Cu7Ba4Ge3P13 [R3c] by r2SCAN -> formation energy -0.56 eV per atom
SCl2Br2 [Pmmn] by r2SCAN -> electronic permittivity by r2SCAN 7.06
ScNiAsH [P4/nmm] by r2SCAN -> volume 12.2 Å³ per atom
ZnAsP [P21] by HSE06, of the electrons alone, at long wavelengths -> birefringence 0.164, refractive index 2.920